Q: What does r2SCAN+D3(BJ) give for RhPt2Cu5 (I4/mmm)?
A: The density of states within about 0.4 eV of the Fermi level is 0.788 states/eV per atom.

Q: What does BEEF-vdW give for lanthanum-site strontium (6-fold site) in La3Pt9AlB2 (P-3m1) (1 out of 6)?
A: The density of states within about 0.4 eV of the Fermi level is 0.264 states/eV per atom.

Q: What does TM give for Sr3Ag8In3 (C2/m)?
A: The density of states within about 0.4 eV of the Fermi level is 0.465 states/eV per atom.

Q: What does vdW-DF-cx give for a neutral Co-on-Li antisite in LiCo2O4 (Fd-3m) (28-atom cell)?
A: The density of states within about 0.4 eV of the Fermi level is 0.869 states/eV per atom, the spin polarisation near the Fermi level is -15.08 %, the net spin moment of the cell is 4.086 μB and the largest spin moment on one atom is 2.392 μB.

Q: What does HSE06 give for Y8Pt3PSe4 (R-3m)?
A: The density of states within about 0.4 eV of the Fermi level is 0.530 states/eV per atom.

Task: estimate the HSE06 result for niobium-site molybdenum (3-fold site) in NbN (P-62m) (1 out of 18).
Answer: density of states within about 0.4 eV of the Fermi level 0.150 states/eV per atom

Q: What does r2SCAN give for HfNi3Zn2 (P-3m1)?
A: The density of states within about 0.4 eV of the Fermi level is 0.590 states/eV per atom.

Q: What does r2SCAN give for a neutral rhodium vacancy (next to 10 Rh and 2 V) in VRh7 (Fm-3m) (32-atom supercell)?
A: The density of states within about 0.4 eV of the Fermi level is 1.096 states/eV per atom.

Q: What does SCAN give for a neutral titanium vacancy (site 2 of 3) in Ti3TaAl8 (Amm2) (36-atom supercell)?
A: The density of states within about 0.4 eV of the Fermi level is 0.436 states/eV per atom.

Q: What does BEEF-vdW give for AsP3 (R3m)?
A: The density of states within about 0.4 eV of the Fermi level is 0.183 states/eV per atom.

Q: What does r2SCAN give for Mg2La2Sb2N (I4/mmm)?
A: The density of states within about 0.4 eV of the Fermi level is 0.335 states/eV per atom.

Q: What does HSE06 give for niobium-site tungsten (3-fold site) in LiBa5Nb4O15 (R-3m) (1 out of 4)?
A: The density of states within about 0.4 eV of the Fermi level is 0.146 states/eV per atom.